Task: estimate the WC result for Nb2TiZrSi2 (P4mm, tetragonal).
Answer: DOS within ~0.2 eV of EF 0.501 states/eV per atom

Q: What does HSE06 hybrid DFT give for Ir3Ti2Ca (P4/mmm, tetragonal)?
A: The DOS within ~0.2 eV of EF is 0.395 states/eV per atom.

Q: What does DFT-LDA give for Sc2SbTe (P-6m2)?
A: The DOS within ~0.2 eV of EF is 0.490 states/eV per atom and the avg. Fermi velocity vF is 4.356 10⁵ m/s.

Task: estimate the HSE06 hybrid DFT result for Sc2CuO (R3m, rhombohedral) (-1.5% biaxial strain in the (0001) plane).
Answer: DOS within ~0.2 eV of EF 0.510 states/eV per atom, avg. Fermi velocity vF 2.956 10⁵ m/s, energy difference ΔE with respect to the unstrained lattice 4.764 meV atom⁻¹ and avg. in-plane stress (+ = tension) -3.518 GPa